Mg3ZnO4 (P3m1), -1.5% biaxial strain in the (11-20) plane
functional: PBE+D4
computed smallest direct gap: 2.231 eV

WMo3S8 (P63/mmc)
functional: rev-vdW-DF2
volume: 17.9 Å³/atom

hexagonal ZnMgNF (P-6m2, no. 187)
functional: TPSS
computed band gap: 0.00 eV

orthorhombic SnAu2Ag (Pmm2, no. 25)
functional: PBEsol
energy of formation: -0.09 eV/atom